Calculated properties

Q: What does vdW-DF3-opt2 give for C15 NbCo2 [Fd-3m]?
A: The average DOS within approximately ±0.4 eV of the Fermi level is 1.528 states/eV per atom.

Q: What does HSE06 hybrid DFT give for Ta4Co7IrAl4 [Immm] (close pair)?
A: The average DOS within approximately ±0.4 eV of the Fermi level is 0.150 states/eV per atom, the spin polarization ratio near the Fermi energy is 85.97 %, the net spin magnetisation per cell is 16 μ_B and the highest spin magnetic moment among all atomic sites is 1.485 μ_B.

Task: estimate the DFT (PBEsol) result for Pt substituting for Co in PuCo2Si2 [Fmmm] (1 in 12).
Answer: average DOS within approximately ±0.4 eV of the Fermi level 1.688 states/eV per atom, net spin magnetisation per cell 0.000 μ_B and highest spin magnetic moment among all atomic sites 4.655 μ_B

Q: What does HSE06 hybrid DFT give for Ga at the Rh position (Ga_Rh) in SrRhPF [P4/nmm, no. 129] (1 out of 8)?
A: The average DOS within approximately ±0.4 eV of the Fermi level is 0.251 states/eV per atom.

Task: estimate the DFT (PBEsol) result for a neutral Ni-site vacancy (V_Ni) (8-fold site) in YNi₄Ga₆ [P6̄m2, no. 187] (supercell size: 33 atoms).
Answer: average DOS within approximately ±0.4 eV of the Fermi level 0.395 states/eV per atom

Q: What does HSE06 hybrid DFT give for a neutral Sc-site vacancy (V_Sc) (next to 3 Si and 3 Te) in Sc₈Si₃Te₄Se [R3̄m, no. 166] (supercell size: 32 atoms)?
A: The average DOS within approximately ±0.4 eV of the Fermi level is 0.241 states/eV per atom.

Task: estimate the r2SCAN+rVV10 result for V₆NiP [P3, no. 143].
Answer: average DOS within approximately ±0.4 eV of the Fermi level 1.031 states/eV per atom

Task: estimate the r2SCAN meta-GGA result for Mo7Ni [Im-3m].
Answer: average DOS within approximately ±0.4 eV of the Fermi level 0.841 states/eV per atom

Q: What does rev-vdW-DF2 give for HfTiVS₄Te₂ [Cm, no. 8]?
A: The average DOS within approximately ±0.4 eV of the Fermi level is 0.548 states/eV per atom, the spin polarization ratio near the Fermi energy is 34.54 %, the highest spin magnetic moment among all atomic sites is 1.461 μ_B and the ΔE_mix vs. C2/m Hf₂VS₄Te₂ and C2/m Ti₂VS₄Te₂ is 9.211 meV per atom.

Q: What does DFT (PBEsol) give for Fe at the Mo position (Fe_Mo) (site 2 of 2) in molybdenum mononitride (MoN) [P6₃/mmc, no. 194] (1 out of 16)?
A: The average DOS within approximately ±0.4 eV of the Fermi level is 0.419 states/eV per atom, the spin polarization ratio near the Fermi energy is 1.00 %, the net spin magnetisation per cell is 3.604 μ_B and the highest spin magnetic moment among all atomic sites is 2.882 μ_B.

Q: What does DFT-LDA give for Pb at the Zr position (Pb_Zr) (15-fold site) in Zr₃AlS [Cmcm, no. 63] (1 out of 18)?
A: The average DOS within approximately ±0.4 eV of the Fermi level is 0.644 states/eV per atom.

Task: estimate the r2SCAN meta-GGA result for Bi substituting for Sn in a sheet of HfMoSn2Se8 (1 in 6) (remark: doubtful: a reported test of magnetic order or of stability may not show what is said of it).
Answer: average DOS within approximately ±0.4 eV of the Fermi level 0.256 states/eV per atom